DFT results

Crystal & Space group & Case & Method & Remark & Result \\
\hline
LaAu2Ge2 & I4/mmm & - & mBEEF & - & density of states within about 0.2 eV of the Fermi level 0.275 states/eV per atom \\
tetragonal Al2InFe3 & P4/mmm & - & PBEsol+SOC & - & density of states within about 0.2 eV of the Fermi level 1.084 states/eV per atom; largest spin moment on one atom 1.974 μB; largest orbital moment on one atom, in size 0.082 μB \\
1T-TiSe2 & P-3m1 & - & r²SCAN & - & density of states within about 0.2 eV of the Fermi level 0.233 states/eV per atom; mean Fermi velocity 3.266 10⁵ m/s \\
tetragonal ordered Si1.5Ge0.5C & I-4m2 & +1.5% biaxial strain in the (100) plane & HSE06 & - & density of states within about 0.2 eV of the Fermi level 0.109 states/eV per atom; energy relative to the unstrained cell 1.900 meV/atom; mean in-plane stress, positive in tension 3.007 GPa \\
CrB-type VB & - & -1.6% uniaxial strain along [010] & HSE06 & - & density of states within about 0.2 eV of the Fermi level 0.203 states/eV per atom; mean Fermi velocity 4.736 10⁵ m/s; energy relative to the unstrained cell 5.064 meV/atom; uniaxial stress, positive in tension -11.80 GPa \\
monoclinic Mn2Ni3Co & P2/m & on the lattice of CoNi3Al2 & optB88-vdW & - & density of states within about 0.2 eV of the Fermi level 0.885 states/eV per atom; spin polarisation near the Fermi level -10.23 %; largest spin moment on one atom 3.225 μB \\
trigonal Ti2NbC2N & P3m1 & on the lattice of HfTi2C2N & vdW-DF3-opt2 & - & density of states within about 0.2 eV of the Fermi level 0.352 states/eV per atom \\
Ni2Al3 & I4/mmm & - & HSE06 & - & density of states within about 0.2 eV of the Fermi level 0.186 states/eV per atom \\
trigonal AlGa2P2As & P-3m1 & - & HSE06 & - & density of states within about 0.2 eV of the Fermi level 0.283 states/eV per atom; shear modulus (Hill average) 47.12 GPa; Young's modulus (Hill average) 121.8 GPa; elastic constant C11 162.5 GPa; elastic constant C12 68.80 GPa; elastic constant C13 64.17 GPa \\
rhombohedral Nb2ZrSi2C5 & R3m & - & r²SCAN & - & density of states within about 0.2 eV of the Fermi level 0.358 states/eV per atom \\
WTlOBr4 & C2/m & +1.6% biaxial strain in the (100) plane & rVV10 & - & density of states within about 0.2 eV of the Fermi level 0.916 states/eV per atom; mean in-plane stress, positive in tension 2.028 GPa \\
tetragonal PdLa3Ba & I4mm & - & r2SCAN+D3(BJ)-ATM & - & density of states within about 0.2 eV of the Fermi level 1.625 states/eV per atom \\
Sn2GeSi & P3m1 & +1.5% biaxial strain in the (11-20) plane, other dimensions held & r²SCAN & - & density of states within about 0.2 eV of the Fermi level 0.207 states/eV per atom; mean Fermi velocity 4.437 10⁵ m/s; energy relative to the unstrained cell 4.763 meV/atom; mean in-plane stress, positive in tension 1.903 GPa \\
cubic Ti4BN3 & Pm-3m & on the lattice of Hf4BN3 & HSE06 & - & density of states within about 0.2 eV of the Fermi level 0.283 states/eV per atom \\
trigonal MoVAs2 & P-3m1 & - & LAK & - & density of states within about 0.2 eV of the Fermi level 0.560 states/eV per atom; mean Fermi velocity 3.316 10⁵ m/s \\
tetragonal CuZr2As4 & P-4m2 & -0.75% biaxial strain in the (001) plane & PBEsol & - & density of states within about 0.2 eV of the Fermi level 0.252 states/eV per atom; energy relative to the unstrained cell 1.180 meV/atom; mean in-plane stress, positive in tension -1.260 GPa \\
tetragonal ZnAgPd2 & P4/mmm & - & r²SCAN & - & density of states within about 0.2 eV of the Fermi level 0.227 states/eV per atom; Drude plasma energy (mean over directions) 6.582 eV; Drude plasma energy (in the basal plane) 6.555 eV; Drude plasma energy (along c) 6.635 eV; resistivity times mean free path, ρλ (mean over directions) 12.11 10⁻¹⁶ Ω m²; resistivity times mean free path, ρλ (in the basal plane) 12.34 10⁻¹⁶ Ω m² \\
tetragonal GaZnAl4 & P4/mmm & - & rev-vdW-DF2 & doubtful & density of states within about 0.2 eV of the Fermi level 0.389 states/eV per atom \\
Rh3Ir & Pm-3m & -3% uniaxial strain along [001] & SCAN & - & density of states within about 0.2 eV of the Fermi level 1.165 states/eV per atom; mean Fermi velocity 5.340 10⁵ m/s \\
hexagonal InY2 & P63/mmc & +2.4% uniaxial strain along [1-100], other dimensions held & mBEEF & - & density of states within about 0.2 eV of the Fermi level 1.272 states/eV per atom \\
tetragonal TaHfSi & P4/nmm & - & HSE06 & - & density of states within about 0.2 eV of the Fermi level 0.306 states/eV per atom \\
orthorhombic MoZr2Si6 & C222 & - & HSE06 & - & density of states within about 0.2 eV of the Fermi level 0.203 states/eV per atom \\
orthorhombic NiZr3O & Cmcm & -1% biaxial strain in the (001) plane & r²SCAN & - & density of states within about 0.2 eV of the Fermi level 0.639 states/eV per atom; energy relative to the unstrained cell 3.226 meV/atom; mean in-plane stress, positive in tension -3.256 GPa \\
orthorhombic Mo4CoNb & Cmm2 & - & rVV10 & - & density of states within about 0.2 eV of the Fermi level 0.780 states/eV per atom \\
trigonal Ti6N & P-31m & +1.5% biaxial strain in the (0001) plane & PBEsol & - & density of states within about 0.2 eV of the Fermi level 0.908 states/eV per atom; energy relative to the unstrained cell 5.407 meV/atom; mean in-plane stress, positive in tension 3.724 GPa \\
Ta2Ge & I4/mcm & - & r²SCAN & - & density of states within about 0.2 eV of the Fermi level 0.559 states/eV per atom; Drude plasma energy (mean over directions) 3.724 eV; Drude plasma energy (in the basal plane) 3.336 eV; Drude plasma energy (along c) 4.398 eV; resistivity times mean free path, ρλ (mean over directions) 15.02 10⁻¹⁶ Ω m²; resistivity times mean free path, ρλ (in the basal plane) 18.87 10⁻¹⁶ Ω m² \\
hexagonal CSi3 & P-6m2 & - & GFN1-xTB (tight binding) & - & density of states within about 0.2 eV of the Fermi level 0.094 states/eV per atom \\
rhombohedral CoRh3Ca2 & R-3m & - & vdW-DF-cx & - & density of states within about 0.2 eV of the Fermi level 1.112 states/eV per atom; spin polarisation near the Fermi level -34.70 %; largest spin moment on one atom 1.328 μB \\
orthorhombic TiB & Cmcm & - & revTPSS & - & density of states within about 0.2 eV of the Fermi level 0.518 states/eV per atom; mean Fermi velocity 3.841 10⁵ m/s \\
hexagonal Ru3W & P63/mmc & - & TM & - & density of states within about 0.2 eV of the Fermi level 1.063 states/eV per atom \\
cubic AlCuNiZr & F-43m & - & LDA & - & density of states within about 0.2 eV of the Fermi level 0.431 states/eV per atom; mean Fermi velocity 3.902 10⁵ m/s \\
tetragonal Ga4Ti2Zr & I4/mmm & - & SCAN & - & density of states within about 0.2 eV of the Fermi level 0.613 states/eV per atom \\